magnesium cadmium sulfide (Mg5CdS6) (#12), (010)-oriented surface, 5.5 Å film / r2SCAN+rVV10+SOC (remark: doubtful: it includes the strain energy of another functional's geometry) / surface energy: 1.29 J/m²
intermetallic CrMn2Co (#123), (110)-oriented surface, 8.1 Å film / r²SCAN (remark: doubtful: it includes the strain energy of another functional's geometry) / surface energy: 2.46 J/m²